When AgAuCd₂Ga₂Te₆ (space group P1, triclinic) is calculated with r²SCAN+D4, the energy of mixing from AgCdGaTe3 and AuCdGaTe3 in the Cm structure is 0.992 meV/atom.